crystal	space group	system	functional	remark	result	measured
tetragonal ordered Hg0.5Zn0.5Te	P-4m2, #115	(110)-plane biaxial strain: +3%	DFT-LDA	-	computed band gap 0.00 eV	-
monoclinic Cd3Zn2S3Se2	Cm, #8	ε_[001] = +0.75%, uniaxial	r2SCAN meta-GGA	-	lattice constant a 13.44 Å; lattice constant b 4.064 Å; lattice constant c 10.14 Å; density 4.951 g/cm³; mean distance to the nearest neighbour 2.448 Å; shortest distance from Se to its first shell of neighbours 2.465 Å	-
trigonal Sb4Al2P3As3	P3m1, #156	-	DFT (PBE)	without LO-TO splitting	top optical phonon 475 cm-1	-
Ga2SeTe2	R-3m	-	DFT-LDA	-	density of states within about 0.2 eV of the Fermi level 0.425 states/eV per atom	-
rhombohedral LaBiAl2O6 (lanthanum bismuth aluminum oxide)	R32, #155	(0001)-plane biaxial strain: -1%	HSE06@PBE	-	computed band gap 4.02 eV	-
PbSiGe2	P1	-	r2SCAN meta-GGA	-	volume 26.0 Å³/atom	-
tetragonal KNaNiF4 (potassium sodium nickel fluoride)	I4mm, #107	-	PW91	-	net moment 0.00 μB/atom	-
rhombohedral BaTiO3	R3m	-	MACE-MPA-0 (machine-learned potential)	-	energy of formation -3.23 eV/atom	BaTiO3 (P4mm): formation enthalpy -394.8 kcal/mol
orthorhombic NbMo3S8 (niobium molybdenum sulfide)	Imm2, #44	ε_[100] = -2.4%, uniaxial	r2SCAN+rVV10	-	volume 18.1 Å³/atom	-
tetragonal ordered Hf0.5Zr0.5O2	I-4m2, #119	-	DFT (PBEsol)	-	volume 13.9 Å³/atom	-
half-Heusler MgCuSn	-	-	PET-OMAD-S (machine-learned potential)	-	lowest optical phonon at the zone centre (negative if imaginary) 160.8 cm⁻¹	-
rhombohedral ordered Hf0.4Zr0.6O2	R-3m, #166	2 GPa	PW91	-	mean electron mass 0.88 m_e	-
orthorhombic ordered Sn0.2Si0.8C	Imm2, #44	+1% (001) biaxial strain, out-of-plane dimension fixed	DFT-LDA	doubtful	mean electron mass 0.30 m_e	-
rhombohedral ordered Hf0.8Zr0.2N	R-3m, #166	(0001)-plane biaxial strain: -1.5%	DFT (PBE)	-	density of states within about 0.2 eV of the Fermi level 0.312 states/eV per atom; energy relative to the unstrained cell 7.729 meV/atom; mean in-plane stress, positive in tension -7.224 GPa	-
cubic SrMgHfTiO6	F-43m, #216	-	DFT (PBEsol)	-	volume 12.4 Å³/atom	-
zinc-blende indium(III) phosphide	F-43m, #216	(001)-plane biaxial strain: +2%	Vashishta (force field)	-	lowest optical phonon at the zone centre (negative if imaginary) 304.3 cm⁻¹	-